Relaxed structures from a DFT study of the aqueous cleavage of the Si-O bond of Si(OH)F2-OH by HF with H3O⁺; 3 further explicit waters, its parts already together

They can include metastable forms and fragments. Learned potentials proposed many of the starting structures.

The reactants' complex (3 F, 12 H, 6 O and 1 Si atoms, charge +1, singlet), relaxed in B3LYP-D4 in a continuum of water:
22
pbc="F F F"
O 1.904 0.225 1.37
Si 2.016 1.111 0.04
F 2.771 2.459 0.447
F 2.967 0.437 -1.056
O 0.633 1.42 -0.733
F 0.175 -1.688 1.242
O 0.357 -2.486 -1.09
O -1.943 -0.569 1.525
O -1.585 1.863 0.704
O -0.172 -0.526 -2.54
H 1.27 -0.547 1.383
H -0.19 1.641 -0.217
H -1.01 -1.075 1.422
H 1.276 -2.757 -1.267
H 0.298 -2.176 -0.106
H -1.448 2.5 1.426
H -1.831 0.402 1.237
H -2.204 -0.577 2.464
H -2.333 2.211 0.188
H 0.045 0.262 -1.989
H 0.126 -1.663 -1.722
H -1.123 -0.466 -2.729

The products' complex (3 F, 12 H, 6 O and 1 Si atoms, charge +1, singlet), relaxed in B3LYP-D4 in a continuum of water:
22
pbc="F F F"
O -2.484 -0.393 0.745
Si -2.2 1.051 0.165
F -3.575 1.82 -0.034
F -1.307 1.973 1.101
O -0.58 -2.128 0.955
F -1.472 1.048 -1.251
O 0.591 -1.608 -1.487
O 0.996 -0.201 2.124
O 1.824 0.333 -0.221
O 1.123 2.68 -1.01
H -1.772 -1.109 0.847
H -0.16 -2.145 0.063
H 1.17 -2.236 -1.949
H -0.806 -3.044 1.18
H 1.369 -0.373 -0.781
H -0.068 -1.33 -2.146
H 0.453 -0.997 1.911
H 1.706 -0.512 2.707
H 1.518 0.177 0.756
H 1.528 1.259 -0.541
H 1.809 3.095 -1.558
H 0.336 2.64 -1.576

An intermediate (3 F, 12 H, 6 O and 1 Si atoms, charge +1, singlet), relaxed in B3LYP-D4 in a continuum of water:
22
pbc="F F F"
O -2.003 -0.564 -0.339
Si -1.338 -1.634 0.781
F -1.886 -3.17 0.872
F -2.46 -1.167 1.961
O -0.047 -1.15 1.749
F -0.222 -2.124 -0.403
O 1.594 -0.596 -1.658
O -0.462 1.018 -1.654
O 0.47 2.543 0.289
O 1.816 0.327 0.779
H -2.769 -0.067 -0.011
H -0.305 -0.808 2.62
H 0.963 3.349 0.061
H 2.248 -0.824 -2.338
H 1.097 -1.409 -1.429
H 1.375 1.229 0.684
H -1.118 0.386 -1.174
H 0.361 0.459 -1.835
H -0.175 1.697 -0.967
H -0.174 2.808 0.968
H 1.925 -0.015 -0.165
H 1.109 -0.288 1.208

An intermediate (3 F, 12 H, 6 O and 1 Si atoms, charge +1, singlet), relaxed in B3LYP-D4 in a continuum of water:
22
pbc="F F F"
O -1.404 -0.565 1.17
Si -2.312 0.331 0.105
F -3.764 -0.058 0.82
F -2.532 1.914 0.379
O -0.762 0.822 -0.768
F -2.765 -0.324 -1.308
O 1.142 -0.285 1.669
O 2.354 -1.59 -0.104
O 1.074 2.155 0.65
O 0.53 -1.046 -2.091
H -1.904 -1.028 1.862
H 0.761 2.885 1.21
H 0.157 -0.461 1.517
H 1.262 0.674 1.397
H -0.094 1.385 -0.281
H -0.052 -1.788 -2.325
H 1.664 -0.862 0.964
H 2.419 -2.542 0.078
H 1.84 2.502 0.164
H 1.759 -1.502 -0.887
H 0.89 -0.729 -2.936
H -0.265 0.114 -1.287

An intermediate (3 F, 12 H, 6 O and 1 Si atoms, charge +1, singlet), relaxed in B3LYP-D4 in a continuum of water:
22
pbc="F F F"
O -0.961 -1.16 -0.204
Si -1.52 -0.593 -1.857
F -3.02 -0.561 -1.236
F -2.073 -0.154 -3.366
O -0.54 0.745 -1.707
F -0.905 -1.98 -2.428
O 1.509 -1.751 0.033
O -1.408 0.447 1.916
O 0.359 1.755 0.492
O 2.66 0.636 0.892
H -1.224 -0.627 0.594
H -0.554 1.363 -2.456
H -2.277 0.867 2.027
H 1.282 1.36 0.675
H 1.993 -0.97 0.386
H 1.677 -2.472 0.661
H -1.169 0.095 2.789
H 0.031 -1.416 -0.091
H -0.283 1.35 1.158
H 0.052 1.395 -0.41
H 2.996 0.693 1.803
H 3.375 0.979 0.33

The reactants' complex (3 F, 12 H, 6 O and 1 Si atoms, charge +1, singlet), relaxed in B3LYP-D4 in a continuum of water:
22
pbc="F F F"
O -0.693 0.859 2.083
Si -0.555 -0.736 2.134
F 0.834 -1.209 2.767
F -1.666 -1.25 3.16
O -0.66 -1.51 0.72
F 2.907 0.475 0.244
O 1.513 -1.18 -0.97
O -0.081 0.72 -1.865
O -2.297 -0.445 -1.145
O 0.689 2.128 0.157
H -0.199 1.389 1.401
H -1.332 -1.201 0.055
H 2.403 -0.231 -0.23
H 1.947 -1.915 -1.435
H 0.564 -0.041 -1.727
H 0.843 -1.566 -0.36
H -0.996 0.336 -1.648
H 0.156 1.381 -1.123
H -3.008 0.123 -0.806
H -2.713 -1.025 -1.805
H 0.736 3.098 0.134
H 1.609 1.801 0.259
